First-principles data

When Pt2Ni5Fe2 [No. 12] is calculated with r2SCAN, the mean Bader basin volume (Fe) is 10.5 Å³, the mean Bader basin volume (Ni) is 11.1 Å³ and the mean Bader basin volume (Pt) is 16.3 Å³.